Simulation summary

ZrI3 (P63/mcm); r2SCAN+rVV10; calculated fundamental gap including spin–orbit effects: 0.00 eV
GeNb$_{3}$O$_{6}$ (P6$_{3}$/mcm); r2SCAN; volume per atom: 13 Å3/atom